r2SCAN+D3(BJ) gives TaNbW2Se8 in Pmm2 a density of states within about 0.4 eV of the Fermi level of 0.332 states/eV per atom.